Compound, Symmetry, Case, Functional, Remark, Result
indium sesquitelluride, I41md, -, r2SCAN+rVV10 with HSE06 band edges, -, EC − EF at the n-type dopability limit 0.32 eV
rutile tin(IV) oxide, P42/mnm, F at the O position, r2SCAN with HSE06 band edges, further charges may be stable, transition level ε(+/0) measured from the VBM 2.82 eV; transition level ε(+/0) measured down from the CBM 0.03 eV